Mg2SiS4 in P-3m1, +2% axial strain in the [11-20] direction; DFT (r2SCAN); volume per atom 20.1 Å3/atom
VTiTaO6 in P4_2nm; DFT (r2SCAN); volume per atom 10.9 Å3/atom
Zn2Al in Immm; OFR2; volume per atom 14.9 Å3/atom
Ca3GeO5 in P-43m, biaxially strained by -1% in the (001) plane; SevenNet-l3i5+D3(BJ) (machine-learned potential); volume per atom 14.3 Å3/atom
Au2CuIn in I4/mmm; DFT (PBEsol); volume per atom 16.6 Å3/atom
TiNi4S4 in I-42m; hybrid DFT (HSE06); volume per atom 15.4 Å3/atom
MoOBr2 in C2/m, +1.2% biaxial strain in the (100) plane; rev-vdW-DF2; volume per atom 21.8 Å3/atom
YCr2AlO6 in R3, R3 chemical order, 62% hetero-pairs; PET-OMat-S+D3(BJ) (machine-learned potential) (remark: not the ground state); volume per atom 10.6 Å3/atom
Sc2CoNiO6 in P2_1/c; MACE-MPA-0 (machine-learned potential); volume per atom 10.0 Å3/atom
LaCo2Ga2 in P4/nmm; DFT (r2SCAN); volume per atom 17.0 Å3/atom
TaCrAl6 in P4/mmm; PET-OMat-S (machine-learned potential); volume per atom 15.2 Å3/atom
Sc4ZrCd5 in P4/mmm; DFT (PBEsol); volume per atom 21.1 Å3/atom